First-principles data

| formula | symmetry | functional | Eg (QSGW with vertex corrections) [eV] | minimum vertical gap Eg,dir at the vertex-corrected QSGW level [eV] | experiment |
|---|---|---|---|---|---|
| chalcopyrite zinc tin phosphide | - | QSGW with the vertex | 1.79 | 1.79 | band gap = 1.45 eV (298 K) |
| Zn3TeS2 | Cc | QSGW with the vertex | 3.13 | 3.13 | - |